[DD-PBE0] PtTl2Cl4Br2 (#139), Sb_Pt center, 1 out of 4: net spin moment of the cell = 1 μB, largest spin moment on one atom = 0.196 μB
[r2SCAN] hexagonal Ga2S3, As_S center (site 1 of 3), 1 out of 18: net spin moment of the cell = 1 μB, largest spin moment on one atom = 0.349 μB
[r2SCAN] LaNa2KCl6 (#146), Pb_Na center (site 1 of 2), 1 out of 6: net spin moment of the cell = 1 μB, largest spin moment on one atom = 0.309 μB
[PBEsol] Ni3Mg5O8 (#166), neutral Va_Mg center (site 3 of 3), cell size N_atoms = 32: net spin moment of the cell = 10 μB, largest spin moment on one atom = 1.515 μB
[r²SCAN+rVV10] TaLaBa2O6 (#148), Mg_Ta center, 1 out of 4: net spin moment of the cell = 3 μB, largest spin moment on one atom = 0.428 μB
[r2SCAN] HgMnRb2Cl6 (#139), Se_Cl center, 1 out of 18 (remark: not the ground state): net spin moment of the cell = 14 μB, largest spin moment on one atom = 4.368 μB
[r²SCAN+D3(BJ)] HfCl2Br2 (#13), S_Br center, 1 out of 12: net spin moment of the cell = 1 μB, largest spin moment on one atom = 0.607 μB
[r2SCAN] zinc-blende MgSe (F-43m), Hf substituting for Mg, 1 in 27 (remark: doubtful: the moment doesn't fit the electron count, so bands are partly filled on this k-mesh): net spin moment of the cell = 1.813 μB, largest spin moment on one atom = 0.948 μB
[r²SCAN+rVV10] ZrS3 (P21/m), Rh substituting for Zr, 1 in 8: net spin moment of the cell = 1 μB, largest spin moment on one atom = 0.190 μB
[r²SCAN+rVV10] CrCdF6 (#148), Ga_Cd center, 1 out of 4: net spin moment of the cell = 9 μB, largest spin moment on one atom = 2.003 μB
[HSE06] MgO (Fm-3m), Ga substituting for Mg, 3.7% Ga (remark: doubtful): net spin moment of the cell = 1 μB, largest spin moment on one atom = 0.422 μB
[optB88-vdW] Ca2LaNbO6 (R3), P substituting for O (next to 2 Ca, 1 La and 1 Nb), 1 in 18: net spin moment of the cell = 1 μB, largest spin moment on one atom = 0.616 μB